Simulation summary

one Mo atom on free-standing monolayer 1H-MoS2 with a vacancy of one Mo and all its six S neighbours, adsorption configuration, supercell of 74 atoms excluding the adatom
functional: HSE06+rVV10 on r2SCAN+rVV10 geometries
E<sub>HOMO</sub> − E<sub>vac</sub> (atom side): -6.04 eV
bottom empty electronic level, measured from the vacuum level on the side where the atom sits: -5.31 eV

RhAl(110)/Pca2_1-HfO<sub>2</sub>(001)/RhAl(110) heterostructure under short-circuit boundary conditions, 8-cation-layer monodomain film, abrupt interfaces, CsCl-type RhAl electrodes strained to match, cubic fluorite as the polarization reference
functional: LDA on r2SCAN+rVV10 geometries
remark: not checked against measurements
E<sub>⊥</sub> in the film (normal to the film plane, negative if opposing P): 1.9 MV/cm

gaseous RhCp(SMe2), name: (cyclopentadienyl)(dimethyl sulfide)rhodium
functional: B2GP-PLYP-D3(BJ)//ωB97X-D3(BJ)
remark: not checked against measurements; a ground state's spin is unsure
VIE: 5.95 eV
AIE: 5.64 eV
EA_adiab: 0.99 eV

amorphous In-Ga-Zn oxide (In:Ga:Zn = 4:2:3), O atom (neighbours Zn at 1.93 Å (which has 4 O), Zn at 2.06 Å (4 O), Zn at 2.07 Å (4 O), In at 2.18 Å (5 O); 2.58 Å from the defect) at an O vacancy (charge +2; the missing O was bonded to 2 In and 2 Zn; nearest metals In at 2.2 Å, Zn at 2.3 Å, Zn at 2.4 Å, In at 2.5 Å and In at 3.4 Å)
functional: r2SCAN with a full core hole
remark: such values missed their lab check; a learned potential made the glass
O K-edge XANES onset shift (same atom, with defect minus without): 0.19 eV
shift in the center of gravity of the O K-edge absorption relative to the same atom without the defect: 0.01 eV

Cu-doped Σ13 (431)[-111] symmetric tilt grain boundary in bcc Mo, 1 solute atom per 1.01 nm²
functional: DFT-PBEsol
remark: the same calculation in r2SCAN missed its lab check
segregation energy at the most stable site, relative to a substitutional site in bulk Mo (negative = favorable segregation): -0.68 eV

Ag (Fm-3m), In at a substitutional site (In<sub>Ag</sub>)
functional: r2SCAN + defect scattering theory
residual resistivity increase per at.% of defects, dilute limit: 1.79 μΩ cm per at.%

Cl/Ge(001)-(2×1), reaction H2(g) + Cl* → H* + HCl(g) (exchange with a surface group; the two bonds swap partners) at a surface Ge atom, lateral cell area of 2.56 nm²
functional: ωB97M-V//r2SCAN+rVV10
remark: not checked against measurements
activation energy from the adsorbed state: 1.77 eV
ΔE<sub>TS</sub> with reactants at infinite separation as reference: 1.73 eV
ΔE‡_rev (adsorbed products): 1.42 eV

(0001) face of beta-Si<sub>3</sub>N<sub>4</sub> carrying 6.0 NH<sub>2</sub> sites and 6.0 NH sites per nm², band of the wag of NH2 bonded to two Si (one mode per cell) at the reacting site after the step N-MoCl4* + NH3 → N-MoCl3(NH2)* + HCl (earlier: MoCl5 binds at N-H and loses Cl as HCl; one surface proton had also moved), A<sub>cell</sub> = 1.5 nm²
functional: rev-vdW-DF2
remark: not checked against measurements; the product may have lower forms
integrated IR absorption intensity per cell, polarised along the surface normal: 5.6 km/mol

gas-phase dissociation Mo(EtCp)H2 → Mo(EtCp)H + H
functional: PBE0-D3(BJ)//ωB97X-D3(BJ)
remark: not checked against measurements; a ground state's spin is unsure
bond strength (BDE, 0 K): 2.75 eV

monoclinic HfO<sub>2</sub>, Al on the Hf site (Al<sub>Hf</sub>), net magnetization 2 μB (q = +1), 1 μB (q = 0)
functional: HSE06 + one-dimensional multiphonon theory
remark: the same atoms are lower as another defect; the host also self-traps holes; from an extrapolated curve; near or past the s-wave limit, so it only shows fast capture; such values missed their lab check badly, and real capture can be far faster
σ<sub>p</sub>(T = 300 K) for direct multiphonon capture of a hole at a defect of charge 0: 1.4e-15 cm²
σ<sub>p</sub>(T = 150 K) for direct multiphonon capture of a hole at a defect of charge 0: 9.1e-16 cm²
σ<sub>p</sub>(T = 450 K) for direct multiphonon capture of a hole at a defect of charge 0: 1.7e-15 cm²
direct multiphonon hole capture coefficient at room temperature for the defect in charge state 0: 8.9e-09 cm³/s
apparent activation energy E<sub>σ</sub> for hole capture at charge 0, from the cross-section near 300 K: 0.02 eV

the (10-16) twin boundary in WC-type TaN
functional: RPBE
remark: not checked against measurements
work of separation (W<sub>sep</sub>): 3.70 J/m^2

MnP-type RuP
functional: RPBE//rev-vdW-DF2
remark: not checked against measurements; has imaginary modes
formation enthalpy at 298 K including harmonic vibrational contributions, with solid Ru and black phosphorus as reference states: -0.554 eV/atom

bare W(100), one impact of a neutral 8 eV He atom, incident along the normal, on a line that passes 1.46 Å from W at the top and 1.59 Å from W at the top, slab at 0 K, depths below the host's highest atom, negative above it
functional: r2SCAN molecular dynamics
remark: one trajectory, not a mean
potential energy change at 24.5 fs: 6.34 eV
potential energy change at 28 fs: 4.76 eV
potential energy change at 37.1 fs: 1.60 eV
potential energy change at 44.4 fs: 0.45 eV
potential energy change at 47.9 fs: 0.38 eV
potential energy change at 54.9 fs: 0.40 eV

F<sub>2</sub> adsorbate on a bare silicon (100) substrate, p(2×2) buckled-dimer surface, coverage 0.85 per nm², reacted: split into 2 × F (on Si), 1 F-F bond opened
functional: HSE06-D3//r2SCAN+rVV10
remark: the same calculation in r2SCAN+rVV10 missed its lab check
reactive adsorption energy from the gas (negative if exothermic): -9.51 eV

tetragonal HfO<sub>2</sub> (P42/nmc) doped with nitrogen on 9.38% of the anion sites, charge-balanced by oxygen vacancies on 4.69% of the O sites, relaxed lattice, Hf<sub>32</sub>O<sub>55</sub>N<sub>6</sub> simulation cell
functional: r2SCAN+rVV10
density: 10.597 g cm⁻³

SiH3CH2CHCH2 adsorbed on Si-terminated NiSi2(111)
functional: detailed balance with unit sticking on r2SCAN+rVV10//rev-vdW-DF2
remark: the same calculation in rev-vdW-DF2 missed its lab check on binding energies
log10 of the thermal desorption rate constant k<sub>des</sub> in s⁻¹ at 200 °C: 5.9
log10 of the thermal desorption rate constant k<sub>des</sub> in s⁻¹ at 300 °C: 8.0
log10 of the thermal desorption rate constant k<sub>des</sub> in s⁻¹ at 400 °C: 9.5

antipolar orthorhombic (Pbca) ZrO2 with Nd on 12.5% of the cation sites and compensating vacancies on 3.12% of the O sites, stress-free, one quasi-random Zr28Nd4O62 cell
functional: DFT-PBEsol
remark: not checked against measurements
smallest pseudocubic lattice constant: 5.112 Å
intermediate pseudo-cubic cell parameter: 5.158 Å
longest pseudocubic lattice parameter: 5.237 Å

Al<sub>2</sub>Pt (Fm-3m), carbon trapped by the aluminum vacancy, C next to 4 Al and 1 Pt, host Pt displaced off the lattice sites, including the vacancy's formation, C taken from CH4 with release of H2, removed Al referred to the pure element
functional: r2SCAN+rVV10 on rescaled r2SCAN geometries
remark: not checked against measurements
heat of solution without zero-point correction: 5.31 eV
solution energy with zero-point vibrational energy (ZPVE) evaluated at the r2SCAN level: 4.73 eV

N on O's site in amorphous In-Ga-Zn oxide (In:Ga:Zn = 1:1:2), at an O site originally bonded to Ga at 1.86 Å, Ga at 1.88 Å, Zn at 1.99 Å
functional: HSE06 (relaxed in HSE06)
remark: a learned potential made the glass; not checked against measurements, and a related check on crystals missed; one site in one model
acceptor level (0/−) below E<sub>c</sub>: 0.82 eV
acceptor level (0/−) above E<sub>v</sub>: 1.64 eV

HfN (Fm-3m), vacancy-mediated migration of W, Hf-site substitutional–vacancy pair, vacancy also on the Hf site
functional: PBEsol on r2SCAN geometries
remark: not checked against measurements
solute–vacancy binding energy (positive = attractive): 0.19 eV

amorphous indium gallium zinc oxide with an atomic ratio of In:Ga:Zn = 2:1:3, O atom (bonded to 2 In and 2 Zn; 2.74 Å from the defect) at an O vacancy holding two H (charge 0; as two H on metals; the missing O was bonded to 1 In and 2 Zn; nearest metals Zn at 2.2 Å, In at 2.2 Å, Zn at 2.4 Å, In at 2.9 Å and Zn at 3.2 Å)
functional: HSE06 on r2SCAN geometries
remark: such values missed their lab check; a learned potential made the glass
C_Q(¹⁷O): 3.12 MHz

bare Co(0001), surface Co atom (bonded to 9 Co, and to 2 C and Mo of the adsorbate; 0.1 Å above the adsorbate-free surface's top heavy atom) beside reacted Mo(CO)6 (split into C5MoO5 (on Co) and CO (on Co)), coverage 1.19 per nm²
functional: RPBE ΔSCF on r2SCAN+rVV10 geometries
remark: its lab check passed, but had no case like this; its calibration, in a metal, may not carry over; other products may be lower; about the mean of a spin-split line
binding energy of the Co 2p3/2 photoemission line (zero at the Fermi level, calibrated using one measured line): 778.22 eV

cyclo[C(CH<sub>3</sub>)CH<sub>2</sub>CH<sub>2</sub>CH<sub>2</sub>CH<sub>2</sub>]* → cyclo[C(CH<sub>3</sub>)CH<sub>2</sub>CH<sub>2</sub>CH<sub>2</sub>CH]* + H* on Ir(111)
functional: RPBE//rev-vdW-DF2
transition-state energy relative to the adsorbed reactant: 0.39 eV

neutral complex [Ag(C<sub>2</sub>H<sub>2</sub>N<sub>3</sub>)(H<sub>2</sub>O)] in water, linear, singlet, ligand bound by 1 ring N; ligand, in any protonation state: 1,2,4-triazole
functional: ωB97M-V/SMD//B3LYP-D4 with 12 explicit outer waters
total outer-water charge (IAO): -0.09 e

Rh_4 on clean TaC(100), energetically preferred flat adsorption geometry
functional: r2SCAN+rVV10
minimum Rh-Rh interatomic distance in the cluster: 2.72 Å
shortest interatomic distance to C in the surface: 1.89 Å
overall charge state of the cluster from Bader charge analysis: -1.51 e
Σm_Hirshfeld over the cluster atoms (spin only): 0.0 Bohr magnetons
adhesion energy from a single-point free-cluster reference at the supported geometry (positive if bound): 16.10 eV

low-density a-InGaZnO<sub>4</sub> model with ρ = 5.53 g·cm⁻³, Ga atom (bonded to 4 O at 1.83 to 1.88 Å), pristine, quenched model 3
functional: HSE06 on r2SCAN geometries
remark: such values missed their lab check; a learned potential made the glass; the sign means little, as η is near 1
⁷¹Ga quadrupolar coupling constant C_Q: 12.7 MHz

silicon at the Σ7 (21-30)[0001] symmetric tilt grain boundary in hcp ruthenium, 1 solute atom per 0.61 nm²
functional: RPBE
remark: the same calculation in r2SCAN missed its lab check
segregation energy at the most stable site, relative to a substitutional site in bulk Ru (negative = favorable segregation): -1.31 eV

Ge-H scission by H2O (aq., Ge(SiH<sub>3</sub>)<sub>3</sub>-H cluster for SiGe), microsolvated by 3 additional waters, in pure water, direct adduct-free channel
functional: DLPNO-CCSD(T)/CBS//B3LYP-D4 plus ωB97M-V/SMD solvation
remark: this method missed its lab check
ΔG of the reactant complex vs. separated reactants (25 °C): 22.5 kJ/mol
ΔG‡ vs. separated reactants (Ge–O formation, Ge–H cleavage, H transfer, 25 °C): 216.3 kJ/mol
ΔG<sub>PC</sub> relative to isolated reactants (T = 25 °C): 39.2 kJ/mol

amorphous indium gallium zinc oxide with an atomic ratio of In:Ga:Zn = 3:1:2, In atom (bonded to 5 O at 2.04 to 2.23 Å), pristine, quenched model 7
functional: LAK on r2SCAN geometries
remark: such values missed their lab check, which had only other elements; a learned potential made the glass
quadrupole coupling constant C_Q of ¹¹⁵In: 244 MHz

a free-standing (001) film of 6 cation layers cut from polar orthorhombic (Pca21) ZrO2, polar axis c, with 2 NH3 taken up on each face per 27 Å² cell, faces named by its polarization as cut
functional: PBEsol on r2SCAN+rVV10 geometries
remark: not checked against measurements
E(parent bulk) − E(monoclinic P21/c bulk): 52.3 meV per cation

ZrO<sub>2</sub>:K (Pca2₁, 6.25% cation-site substitution, 4.69% of O sites vacant for charge balance), zero pressure, one Zr<sub>30</sub>K<sub>2</sub>O<sub>61</sub> SQS
functional: hybrid DFT (HSE06)
remark: not checked against measurements; a more distorted form of the stress-free polar phase is lower
a-axis lattice constant: 5.285 Å
lattice parameter b: 5.050 Å
c-axis length: 5.142 Å

fluorinated rutile SnO<sub>2</sub>(110) surface (4.7 terminal F/nm², 4.7 bridging F/nm²)
functional: HSE06 ΔSCF on r2SCAN+rVV10 geometries
remark: its lab check passed, but had no case like this
bulk-like O 1s binding energy at about 7 Å depth (vacuum-level reference, calibrated using one measured line): 538.75 eV